{"compound": "TiVN₂", "space_group": "R3̄m", "system": "ε_biax = -2.25% in the (0001) plane, all other strains zero", "method": "r²SCAN", "average DOS within approximately ±0.2 eV of the Fermi level [states/eV per atom]": 0.548, "strain-induced change in total energy [meV atom⁻¹]": 22.68, "average in-plane stress (tensile positive) [GPa]": -18.11}
{"compound": "Fe7Sn7F34", "space_group": "C2/m", "method": "r²SCAN", "remark": "not the ground state", "volume [Å3/atom]": 14.2}
{"compound": "RhAg7", "space_group": "Fm-3m", "method": "PBEsol", "E_form [eV/atom]": 0.09}
{"compound": "WOF4", "space_group": "C2/c", "method": "r2SCAN+rVV10", "bulk modulus [GPa]": 16}
{"compound": "MnAl", "space_group": "Pm3̄m", "method": "r²SCAN", "average DOS within approximately ±0.2 eV of the Fermi level [states/eV per atom]": 0.513, "Fermi-surface average of vF [10⁵ m/s]": 5.591, "near-EF spin polarization [%]": -38.59, "maximum spin magnetic moment on a single atom [μ_B]": 3.327, "lab value": "MnAl (τ, P4/mmm): ordered moment = 1.94 μB (for Mn)"}
{"compound": "KSrSiO₃F", "space_group": "P6̄m2", "method": "PBEsol", "average electron effective mass [m_0]": 0.57}
{"compound": "Y₄In₂O", "space_group": "P2₁/m", "method": "MACE-MPA-0 (machine-learned potential)", "bulk modulus [GPa]": 48}
{"compound": "MoMn3Te8", "space_group": "R-3m", "method": "rev-vdW-DF2+SOC", "average DOS within approximately ±0.4 eV of the Fermi level [states/eV per atom]": 0.676, "maximum spin magnetic moment on a single atom [μ_B]": 2.923, "largest absolute orbital contribution to an atom's magnetic moment [μ_B]": 0.066}
{"compound": "VPt2SSe5", "space_group": "P3m1", "system": "spins alternating (10-10) planes", "method": "rVV10", "calculated density [g cm⁻³]": 7.536, "mean nearest-neighbour distance [Å]": 2.532}
{"compound": "Ca₂H₃Br", "space_group": "P3̄m1", "method": "PBEsol", "volume [Å3/atom]": 14.4}
{"compound": "ordered MgS₀.₅Se₀.₅", "space_group": "I4₁/amd", "method": "GW (G₀W₀@HSE06)", "calculated smallest valence-to-conduction band gap at the same k-point [eV]": 3.882}
{"compound": "In₃Ga₄P₄As₃", "space_group": "R3m", "system": "ε_biax = -4.5% in the (0001) plane, all other strains zero", "method": "PBEsol", "remark": "doubtful: the gap is so narrow that the bands may be inverted", "average electron effective mass [m_0]": 0.06}
{"compound": "LiMgLa2Ir2Si4", "space_group": "C222", "method": "r2SCAN+rVV10", "remark": "doubtful: it includes the strain energy of another functional's geometry", "E_form [eV/atom]": -0.77}
{"compound": "ordered Be₂MgSe₀.₅Te₂.₅", "space_group": "Cm", "system": "P = 3 GPa", "method": "PBEsol", "volume [Å3/atom]": 23.3}
{"compound": "MgLi₂SiS₄", "space_group": "C2", "method": "PET-OMat-S (machine-learned potential)", "energy per atom referenced to the I4̄2m atomic arrangement [meV atom⁻¹]": -8.795}
{"compound": "BeGa₂Te₄", "space_group": "I4̄", "system": "under biaxial strain of +1% in the (001) plane", "method": "PBEsol+D3(BJ)", "reciprocal of the direction-averaged inverse hole effective mass [m_0]": 0.235}